DFT results

SevenNet-0 (machine-learned potential) run on TiSiC2 (P3m1) finished: frequency of the lowest Γ-point optical mode (negative values denote imaginary frequencies) = 78.13 1/cm
GGA-PBEsol run on cubic As1 Ca3 Sb1 (Pm-3m, no. 221), +2.4% uniaxial deformation along [110] finished: frequency of the lowest Γ-point optical mode (negative values denote imaginary frequencies) = -67.58 1/cm
PBE+D3(BJ) run on BiYO3 (Pmm2) finished: frequency of the lowest Γ-point optical mode (negative values denote imaginary frequencies) = -89.97 1/cm
GFN1-xTB (tight binding) run on orthorhombic ordered Si₀.₅Ge₀.₅ (Pmma, no. 51), (010) in-plane biaxial strain of +3% finished: frequency of the lowest Γ-point optical mode (negative values denote imaginary frequencies) = 91.39 1/cm
GGA-PBE run on LuBiAl2O6 (P4/mmm) finished: frequency of the lowest Γ-point optical mode (negative values denote imaginary frequencies) = -252.7 1/cm
GGA-PBEsol run on Br1 P1 Pb1 Sr1, 2D sheet finished: frequency of the lowest Γ-point optical mode (negative values denote imaginary frequencies) = 58.58 1/cm
CHGNet 0.3.0 (machine-learned potential) run on orthorhombic potassium selenide K₂Se₃ (Cmc2₁, no. 36) (remark: doubtful: it relaxed to a cell whose proportions differ from the given one's by over 8%) finished: frequency of the lowest Γ-point optical mode (negative values denote imaginary frequencies) = 13.05 1/cm
SevenNet-l3i5 (machine-learned potential) run on RhCoNi2 (C2/m) finished: frequency of the lowest Γ-point optical mode (negative values denote imaginary frequencies) = 106.5 1/cm
GGA-PBE run on tetragonal Cu1 La1 O1 S1 (P4/nmm, no. 129), (110) in-plane biaxial strain of +1% finished: frequency of the lowest Γ-point optical mode (negative values denote imaginary frequencies) = 55.29 1/cm, average high-frequency dielectric constant = 7.347, zero-frequency electronic refractive index (directional average) = 2.711
PET-OMat-S (machine-learned potential) run on tetragonal ordered Hf₀.₅Ti₀.₅N (P4/mmm, no. 123), -0.8% uniaxial deformation along [110] finished: frequency of the lowest Γ-point optical mode (negative values denote imaginary frequencies) = 192.5 1/cm
revPBE+D3 run on trigonal As1 Cd2 I1 (P3m1, no. 156) finished: frequency of the lowest Γ-point optical mode (negative values denote imaginary frequencies) = 30.17 1/cm
PET-MAD-S 1.6+D3(BJ) (machine-learned potential) run on InGaPAs (Pmm2) finished: frequency of the lowest Γ-point optical mode (negative values denote imaginary frequencies) = 73.78 1/cm